Within ωB97M-V/SMD//B3LYP-D4, HF2⁻-induced Si–Si cleavage of SiH2(SiH3)-SiH3 in water (cluster model for Si) (associative pathway, 6 additional explicit waters, etchant concentration 1 mol/L) (remark: this method missed its lab check) is found to have a Gibbs energy of the reactant complex relative to the separated reactants (25 °C) of 33.6 kJ/mol, a Gibbs energy of the first transition state relative to the separated reactants (Si-F forms, 25 °C) of 81.6 kJ/mol, a Gibbs energy of the first intermediate relative to the separated reactants (adduct, 25 °C) of 68.8 kJ/mol, a Gibbs energy of the second intermediate relative to the separated reactants (with the bond broken and a new group on the center, 25 °C) of 103.3 kJ/mol, a Gibbs energy of the third intermediate relative to the separated reactants (with the bond broken and a new group on the center, 25 °C) of 97.9 kJ/mol and a Gibbs energy of the product complex relative to the separated reactants (25 °C) of -58.9 kJ/mol.
Within PBEsol ΔSCF on HSE06 geometries, a Si atom (bonded to 3 Si at 2.35 to 2.42 Å; 3.5 Å from the defect's centre; 3.4 Å into the Si from the interface) at a Si vacancy (charge -2; 3.4 Å into the Si from the interface) in a stack of pseudomorphic Si0.5Ge0.5/Si(001) (remark: atoms' shifts narrowly missed their lab check; one small model of the interface; the frozen core made Si's shifts 12% too large in test molecules) is found to have a core-level Si 2p binding-energy shift (relative to the same atom without the defect) of -0.75 eV, an initial-state part of the Si 2p shift (relative to the same atom without the defect) of -0.56 eV and a final-state (screening) part of the Si 2p shift (relative to the same atom without the defect) of -0.19 eV.